{"formula": "CH₃O/Ru(10-11) adsorption system", "xc": "rev-vdW-DF2", "remark": "this method missed its lab check", "energy of formation from CH₄(g), H₂O(g) and H₂(g) [eV]": 0.07}